DFT results

DFT-PBE gives Suzuki-type MgLi6Br8 a computed band gap E_g of 4.79 eV.